DFT results

According to DFT-r2SCAN, a (221) slab of Cs4SiS4 (No. 137) has a surface energy of 0.21 J m-2.
At the DFT-r2SCAN level, a (010) slab of BaCo5As3 (No. 63) shows a surface energy of 1.01 J m-2.